First-principles data

[r2SCAN meta-GGA] InGaZnO4 (amorphous), O atom (bonded to 1 In and 2 Ga; 2.27 Å from the defect) at an O vacancy holding one H (charge -1; as H on metal; the missing O was bonded to 3 In and 1 Ga; nearest metals Ga at 2.0 Å, Ga at 2.2 Å, In at 2.3 Å, In at 2.3 Å and In at 2.9 Å) (remark: not checked against measurements; a learned potential made the glass; metals trap two of the electrons, and in HSE06 such forms are almost never as stable as charge +1; includes a lasting rearrangement of the glass; without the cell's charged background, about 0.2 eV higher per unit of positive charge; with the core hole its sign may differ): initial-state chemical shift of the O 1s binding energy from its mean in the defect-free film = -0.24 eV, ΔE_B(O 1s, initial state) with respect to the same site in the defect-free cell = -0.01 eV
[r2SCAN meta-GGA] amorphous In-Ga-Zn-O (In:Ga:Zn = 4:2:3), O atom (bonded to 1 Ga and 3 Zn; 3.73 Å from the defect) at an O vacancy (charge +2; the missing O was bonded to 2 In, 1 Ga and 1 Zn; nearest metals Ga at 2.0 Å, In at 2.1 Å, In at 2.5 Å, Zn at 2.6 Å and Zn at 3.2 Å) (remark: not checked against measurements; a learned potential made the glass; without the cell's charged background, about 0.2 eV higher per unit of positive charge; with the core hole its sign may differ): initial-state chemical shift of the O 1s binding energy from its mean in the defect-free film = 0.25 eV, ΔE_B(O 1s, initial state) with respect to the same site in the defect-free cell = 0.12 eV